1. non-crystalline In-Zn oxide of metal composition In:Zn = 5:1, In atom (bonded to 6 O; 2.44 Å from the defect) at an O vacancy holding one H (charge +1; as H on metal; the missing O was bonded to 4 In; nearest metals In at 2.0 Å, In at 2.4 Å, In at 2.4 Å, In at 2.9 Å and In at 3.4 Å): DFT (r2SCAN) (remark: such values missed their lab check, which had only other elements; a learned potential made the glass) QCC C_Q for In-115 175 MHz, asymmetry parameter η of the electric field gradient tensor 0.37
2. amorphous Ga-Zn oxide (Ga:Zn = 1:2), Zn atom (bonded to 4 O; 3.35 Å from the defect) at an O vacancy holding one H (charge -1; as H on metal; the missing O was bonded to 1 Ga and 2 Zn; nearest metals Zn at 1.4 Å, Ga at 1.6 Å, Zn at 2.3 Å, Zn at 3.2 Å and Zn at 3.3 Å): LAK on r2SCAN geometries (remark: such values missed their lab check; a learned potential made the glass; metals trap two of the electrons, and in HSE06 such forms are almost never as stable as charge +1) ⁶⁷Zn quadrupole coupling constant (C_Q) 32.5 MHz